First-principles data

[DFT (r2SCAN)] Nb4CP3 in P3m1, neutral Nb vacancy (site 7 of 8), 48-atom cell, from the pure elements: formation energy = 1.49 eV
[PBE+D3(BJ)] wurtzite AlN in P63mc, neutral Al vacancy, 36-atom cell, N-rich (remark: doubtful: it includes the strain energy of another functional's geometry): formation energy = 6.55 eV
[PET-OMat-S (machine-learned potential)] Y2Sc2InN5 in No. 12, neutral yttrium-on-scandium antisite defect, pure-element reservoirs, 30-atom supercell: formation energy = 0.37 eV
[PET-MAD-S 1.6 (machine-learned potential)] NbW3Se8 in Pmm2, neutral Nb-on-Se antisite (site 2 of 4), 24-atom cell, from the pure elements (remark: doubtful: it includes the strain energy of another functional's geometry): formation energy = 2.99 eV